Computed values

Within HSE06, B on Si's site next to P on Si's site in beta-Si3N4 (P63/m) (charge -1, spin 1/2, about C1 symmetry, nucleus: P with 4 N at 1.67 to 1.79 Å, part of the defect and with the most spin) (remark: this charge is never the stable one; the isotropic part lacks core polarization) is found to have a weakest principal phosphorus-31 hyperfine coupling of 665 MHz, a median-magnitude eigenvalue of A(³¹P) of 667 MHz and a strongest principal phosphorus-31 hyperfine coupling of 1002 MHz.
Within HSE06, a native Ga interstitial (Ga_i) in zinc-blende GaP (F-43m, cubic) (charge +2, spin 1/2, about Td symmetry, nucleus: P with 4 Ga at 2.33 to 2.37 Å, 4.57 Å from the atom with the most spin, mean of 12 alike) (remark: the isotropic part lacks core polarization) is found to have a weakest principal phosphorus-31 hyperfine coupling of 8.23 MHz, a median-magnitude eigenvalue of A(³¹P) of 8.57 MHz and a strongest principal phosphorus-31 hyperfine coupling of 14.8 MHz.
Within HSE06, a vacancy of In in zinc-blende InP (F-43m) (charge 0, spin 1/2, about Cs symmetry, nucleus: P with 4 In at 2.55 to 2.59 Å, 2.59 Å from the atom with the most spin) (remark: a lower, rearranged state exists; the state is in doubt; the isotropic part lacks core polarization) is found to have a weakest principal phosphorus-31 hyperfine coupling of 138 MHz, a median-magnitude eigenvalue of A(³¹P) of 140 MHz and a strongest principal phosphorus-31 hyperfine coupling of 192 MHz.
A C–P defect pair (C_O–P_Si) in alpha-quartz SiO2 (P3221, trigonal) (charge 0, spin 1/2, about C1 symmetry, nucleus: P with 3 O at 1.57 to 1.58 Å and 1 C at 1.64 Å, part of the defect, 1.64 Å from the atom with the most spin) was studied in HSE06 (remark: the isotropic part lacks core polarization), where its weakest principal phosphorus-31 hyperfine coupling equals -81.0 MHz, its median-magnitude eigenvalue of A(³¹P) equals -121 MHz and its strongest principal phosphorus-31 hyperfine coupling equals -128 MHz.